Simulation summary

| formula | case | method | mean BEC of La [e] | mean BEC of Hf [e] | mean BEC of W [e] | mean BEC of O [e] |
|---|---|---|---|---|---|---|
| monoclinic (P21/c) HfO2 with La on 6.25% of the cation sites and W on 3.12% of the cation sites | stress-free, one quasi-random Hf29La2WO64 cell | r2SCAN+rVV10 | 4.32 | 5.17 | 6.58 | -2.58 |